formula  symmetry  case  theory  remark  result  experimental value
B4 zinc oxide  -  substitutional nitrogen on the oxygen site (NO), dopant: N, 5.56%  GGA-PBEsol  doubtful  cell spin magnetic moment 0.905 μ_B  -
MgHf2O5  Cmcm  (001) surface, 10.5 Å film  GGA-PBE  -  surface energy σ 1.61 J/m^2  -
IGZO (InGaZnO4)  R3m  (11-20) facet, 5.0-Å-thick slab  DFT-LDA  -  electron affinity χ 5.10 eV  -
BaSrTiO4  I4mm  -  rigid-ion Morse (force field)  -  stiffness matrix element C44 36.51 GPa; ν_H 0.300; polycrystalline longitudinal elastic wave velocity v_l 5.616 km/s; polycrystalline transverse sound velocity 3.003 km/s; θ_D from elastic constants 408.6 K  -
hcp Sc  P63/mmc  -  GGA-PBEsol  -  a 3.275 Å; lattice parameter c 5.077 Å; density 3.166 g/cm^3; nearest-neighbor distance averaged over all atoms 3.165 Å; average distance between Sc and its 12 nearest neighbours 3.220 Å  a = 3.31, c = 5.25 Å (hcp (A3)), density 2.99 g/cm³ (hex)
Zn3SSe2  Cmc21  -  DFT-LDA  doubtful: it includes the strain energy of another functional's geometry  E_f -0.72 eV/atom  -
Ti2Mo2CN  I-4m2  neutral molybdenum self-interstitial (Mo(i)), 30-atom host supercell  GGA-PBE  -  electronic density of states near the Fermi level (within about 0.4 eV) 0.604 states/eV per atom  -
In3Sb3SeS2Te6  -  2D form  PBEsol+D3  doubtful  IP 5.50 eV  -
ordered In0.2Ga0.4Al0.4Sb0.8As0.2  Cm  -  GGA-PBE  -  E_f -0.19 eV/atom  -
PbSnNF  Pmm2  -  rev-vdW-DF2  -  cell volume per atom 18.9 Å³ per atom  -
Rb2KAsCl3F3  Fmm2  -  HSE06@PBE  -  calculated E_g 4.60 eV  -
3C-silicon carbide  -  (110) facet, slab thickness 10.8 Å, H-passivated  r²SCAN  -  IP 5.28 eV  -